{"formula": "decomposition of surface-bound CH4 to surface-bound CH3 and H on Mo(321) with 5.4 coadsorbed C atoms per nm²", "case": "slab cell with a surface area of 1.11 nm²", "xc": "harmonic transition-state theory on rev-vdW-DF2", "remark": "this method missed its lab check on clean surfaces' barriers; the layer has a lower arrangement that the search missed; the surface itself rearranges; counts from the reactant's rearranged layer; any barrier to entering the layer is left out", "log10 of the reaction probability per collision from the gas (300 °C, if the layer doesn't block it)": -0.7}
{"formula": "reaction Ru(acac)2(CO)2* → Ru(acac)2(CO)* + CO* on Ru(0001) precovered with 1.9 acac per nm²", "case": "1.59 nm² cell, acac: acetylacetonate", "xc": "harmonic transition-state theory on rev-vdW-DF2", "remark": "this method missed its lab check on clean surfaces' barriers; the saddle has no imaginary mode on a rigid slab; any barrier to entering the layer is left out; may be too fast, as any rise to the separated fragments isn't counted", "log10 of the reaction probability per collision from the gas (300 °C, if the layer doesn't block it)": 0.0}